NiCs2H4 (I4/mmm), (100) surface plane, 6.1 Å thick film
functional: MS0
ionization energy: 2.7 eV

Ge5Si3 (Pm), Mn_{Si} defect (site 2 of 3), 1/24 substitution
functional: DFT (LDA)
remark: doubtful: the moment doesn't fit the electron count, so bands are partly filled on this k-mesh
net spin moment of the cell: 3.501 μB
largest spin moment on one atom: 3.281 μB